Q: What does r2SCAN+rVV10 give for the reaction SiPh(OMe)3 → C9H13O3Si* + H* (by C-H scission; SiPh(OMe)3 = trimethoxy(phenyl)silane) on clean (110) facet of Mo (in-plane cell area 1.12 nm²) (remark: crowded by its periodic images)?
A: The d_TS(C–H) of the bond cleaved in the reaction is 1.47 angstrom and the lower bound on the magnitude of the imaginary vibrational frequency at the transition state is 1206 cm-1.

Q: What does r2SCAN+rVV10 give for the reaction imidazole → C3H3N2* + H* (by C-H scission) on bare W(110) (1.13 nm² cell)?
A: The d_TS(C–H) of the bond cleaved in the reaction is 1.51 angstrom and the lower bound on the magnitude of the imaginary vibrational frequency at the transition state is 1128 cm-1.

Task: estimate the r2SCAN+rVV10 result for the reaction Mo(NtBu)2(NMe2)2 → C12H29MoN4* + H* (by C-H scission; Mo(NtBu)2(NMe2)2 = bis(tert-butylimido)bis(dimethylamido)molybdenum) on bare Cu(111) (1.48 nm² cell).
Answer: d_TS(C–H) of the bond cleaved in the reaction 1.75 angstrom and lower bound on the magnitude of the imaginary vibrational frequency at the transition state 747 cm-1

Q: What does r2SCAN+rVV10 give for the reaction CCTBA → C12H9Co2O6* + H* (by C-H scission; CCTBA = dicobalt hexacarbonyl tert-butylacetylene) on clean (0001) facet of Ru (in-plane cell area 1.01 nm²)?
A: The d_TS(C–H) of the bond cleaved in the reaction is 1.61 angstrom, the lower bound on the magnitude of the imaginary vibrational frequency at the transition state is 822 cm-1 and the zero-point energy correction to the transition-state energy relative to the separated reactants is -0.26 eV.